Task: estimate the revPBE result for monoclinic Ge5HfN8 (Pm) (remark: doubtful).
Answer: hole conductivity effective mass (directional harmonic mean) 1.766 m0

Task: estimate the SevenNet-l3i5 (machine-learned potential) result for Cu2FeTiSe4 (I-42m).
Answer: bulk modulus B_0 49 GPa

Q: What does DFT-LDA give for WMoN2 (P63/mmc) (+3% uniaxial strain along [1-100])?
A: The average DOS within approximately ±0.2 eV of the Fermi level is 0.367 states/eV per atom and the tension-positive uniaxial stress is 15.25 GPa.

Task: estimate the DFT (PBEsol) result for hexagonal Mg2Y (P63/mmc).
Answer: unit cell dimension a 3.314 Å, c 16.28 Å, density ρ 2.950 g/cm3 and avg. NN distance r_NN 3.237 Å